Calculations on Sn2SiSe4 (Cm, #8) with r²SCAN+rVV10 yield a ΔEf of -0.41 eV per atom. With r2SCAN, we obtain for CrPd12Sn3 (P4/mmm, #123) a ΔEf of -0.40 eV per atom. Calculations on Hf5Ir6Zn (Immm, #71) with r2SCAN yield a ΔEf of -0.92 eV per atom. With r2SCAN, we obtain for ScCrCo2Sb2 (Pmn21, #31) a ΔEf of -0.33 eV per atom. With r2SCAN, we obtain for Zr6MnCu (I4/mmm, #139) a ΔEf of 0.01 eV per atom. Calculations on TlV2Cl6 (C2/m, #12) with r²SCAN+U+rVV10 yield a ΔEf of -1.46 eV per atom. With r²SCAN+rVV10, we obtain for C16H11Cl4CsO6 (P-1) a ΔEf of -0.43 eV per atom. Calculations on Ba2RhPd3Bi4 (P-4m2) with r²SCAN+rVV10 yield a ΔEf of -0.65 eV per atom. Calculations on Ba2CmIrO6 (Fm-3m, #225) with r2SCAN yield a ΔEf of -2.53 eV per atom. With r2SCAN, we obtain for ZnAl5S8 (F-43m, #216) a ΔEf of -1.13 eV per atom. Calculations on BaLaMnO4 (I4mm, #107) with r²SCAN+U yield a ΔEf of -2.97 eV per atom. Calculations on KCuVCl6 (C2, #5) with r²SCAN+U+rVV10 yield a ΔEf of -1.40 eV per atom.